Simulation summary

When monoclinic Sr3Fe2MoO9 (space group C2/m, monoclinic) is calculated with r²SCAN+U shifted to the HSE06 gap, the static refractive index n(0) is 2.29, the electronic dielectric constant is 5.25, the optical constant n at 589 nm is 2.44, the Δn(λ → ∞) is 0.022, the birefringence Δn at 589 nm is 0.038 and the E_onset (direct absorption, α = 1/μm) is 2.81 eV. We ran r²SCAN+U+rVV10 shifted to the HSE06 gap on Ni(H3PO4)2(H2PO4)2 (space group P-1) and found that its static refractive index n(0) is 1.57, its electronic dielectric constant is 2.48, its optical constant n at 589 nm is 1.58, its Δn(λ → ∞) is 0.060, its birefringence Δn at 589 nm is 0.062 and its Abbe no. is 83.